According to BEEF-vdW, MnS2 (No. 164) has a formation energy of -0.63 eV/atom. When MnS2 (hauserite, Pa-3) is measured, the formation enthalpy is -223.8 kJ/mol (298.15 K). According to DFT-PBEsol, Mn4Al3Si (No. 123) has a bulk modulus of 177 GPa.